At the r2SCAN+rVV10 level, beta-TeO₂ (space group Pbca) shows a magnetic moment per atom of 0.00 μB per atom.
According to DFT (r2SCAN), Ti2VZn (space group P42/mmc) has a D_calc of 5.72 g cm⁻³, an E_compound − E_competing phases of 38 meV per atom, an E_coh of 3.98 eV per atom and a N(E_F) of 0.87 per eV per atom.
According to r2SCAN+rVV10, rhombohedral Br2 Mg2 Se1 (space group R3̄m) has a G-modulus of 17 GPa and a Young's modulus (Y) of 43 GPa.
At the DFT (r2SCAN) level, tetragonal Ge1 Pa2 S1 (space group P4/mmm) shows a D_calc of 10.22 g cm⁻³, an E_coh of 6.04 eV per atom and a N(E_F) of 0.834 per eV per atom.
According to r2SCAN+U, ZrTiO3 (space group Ibca) has a largest atom-resolved magnetic moment of 1.28 μ_B, a magnetization of 0.00 T and a FM stabilisation energy against the most favourable competing order of -14 meV per magnetic atom.
According to r2SCAN fit to orders, orthorhombic Mg1 Mo1 Na2 O4 (space group Pmn2₁) (transition: Néel) has a mean-field T_N from exchange constants fitted to magnetic orderings of 202 K, a Weiss constant from a fit to ordered spin states of -210 K, a magnon bandwidth W from a fit to the energies of magnetic configurations of 53 meV and a magnon velocity v_m by energy-mapping analysis of 36.1 km/s.
According to r2SCAN+rVV10, orthorhombic Co3 Nb1 P2 (space group Pmmn) has a calculated E_g of 0.00 eV.
At the r2SCAN+rVV10 level, YZrAsS5 (space group P1) (no spin) shows a ΔH_f of -1.41 eV per atom.
According to r2SCAN+rVV10, hexagonal Mn3 Mo1 Nb1 P5 (space group P6₃mc) (remark: the magnetic order is undecided) has a largest atom-resolved magnetic moment of 2.97 μ_B, a magnetization of 0.22 T, a modulus of the electron spin polarization P(E_F) of 12 % and a FM stabilisation energy against the most favourable competing order of -12 meV per magnetic atom.
According to hybrid DFT (HSE06), tetragonal As2 Ge1 Mg1 (space group P4₁2₁2) has a calculated E_g of 1.41 eV.
At the DFT (r2SCAN) level, cubic Cu17 Pd9 Pt6 (space group Fm3̄m) shows a mean atomic volume of 13.2 Å3/atom.
According to DFT (r2SCAN), trigonal Ga2 Rh1 V1 (space group P3̄m1) has a largest atom-resolved magnetic moment of 1.86 μ_B, a magnetization of 0.00 T, a modulus of the electron spin polarization P(E_F) of 0.00 % and a FM stabilisation energy against the most favourable competing order of -120 meV per magnetic atom.
According to r2SCAN+rVV10, monoclinic Ga1 N1 O6 Zn2 (space group Cm) has a ΔH_f of -1.26 eV per atom.
At the hybrid DFT (HSE06) level, monoclinic ordered In₀.₅Al₁.₅O₃ (space group C2/c) shows a mean atomic volume of 10.4 Å3/atom.
At the DFT (r2SCAN) level, tetragonal O4 Os1 Sc1 (space group P4̄2₁m) shows a D_calc of 7.26 g cm⁻³, an E_compound − E_competing phases of -18 meV per atom and an E_coh of 6.18 eV per atom.
At the DFT (r2SCAN) level, orthorhombic Cr4 S5 (space group Cmc2₁) shows a D_calc of 4.05 g cm⁻³, an E_compound − E_competing phases of 51 meV per atom, an E_coh of 4.13 eV per atom and a N(E_F) of 0.35 per eV per atom.
At the PBEsol+DMFT at 600 K, paramagnetic level, orthorhombic Al2 O4 V1 (space group Imma) (double counting: following, bands: pbesol, kelvin: 600) shows a calculated energy gap of the paramagnetic state from dynamical mean-field theory of 1.6 eV, a largest long-lived local moment along one axis in paramagnetic DMFT of 2.89 μ_B and a maximum root-mean-square z component of the instantaneous local moment in DMFT of 2.98 μ_B.
At the hybrid DFT (HSE06) level, Ba5YbIn4F24 (space group P4/m) shows a calculated direct band gap of 0.43 eV.
At the r2SCAN+rVV10 level, tetragonal Bi2 Cl1 In1 O2 S2 (space group I4mm) shows a magnetic moment per atom of 0.00 μB per atom.
According to r2SCAN+rVV10, orthorhombic As1 Au1 C1 (space group Cmcm) has a mean atomic volume of 16.4 Å3/atom.
According to DFT (r2SCAN), trigonal Ga4 Li3 Pd2 (space group P3̄m1) has a bulk modulus B_0 of 88 GPa.
At the DFT (r2SCAN) level, γ-MnSe shows a bulk modulus B_0 of 52 GPa.
At the the RPA on formation and cohesion (on r2SCAN's orbitals) level, hexagonal H1 S1 Sc1 (space group P6̄m2) shows a RPA formation energy of -1.54 eV per atom and an E_coh (RPA) of 4.54 eV per atom.
At the r2SCAN+rVV10 level, orthorhombic Ir1 O6 Y1 Zr1 (space group Pca2₁) shows a calculated direct band gap of 0.55 eV.
According to r2SCAN+U, Ni2ScRuO6 (space group R3) has an E(lowest collinear) − E(spin spiral) of 0.2 meV per magnetic atom.
According to r2SCAN+rVV10, CTeO5 (space group P-1) has a mean atomic volume of 12.6 Å3/atom.
At the DFT (r2SCAN) level, tetragonal Al1 O5 Sb1 Sr2 (space group I4/mmm) shows a ΔH_f of -2.62 eV per atom.
At the r2SCAN+rVV10 level, triclinic B4 Sb3 Zn1 (space group P1) shows a mean atomic volume of 18.0 Å3/atom.
At the DFT (r2SCAN) level, monoclinic Mo1 N4 Yb2 (space group P2₁/c) shows a ΔH_f of -1.07 eV per atom.
According to DFT (r2SCAN), Zr7C2 (space group P3) has a mean atomic volume of 19.7 Å3/atom.
At the DFT (r2SCAN) level, orthorhombic Be2 O4 Si1 (space group Pnnm) shows a magnetic moment per atom of 0.00 μB per atom.
At the DFT (r2SCAN) level, Ba3Ge4O6 (space group P-1) shows a magnetic moment per atom of 0.00 μB per atom.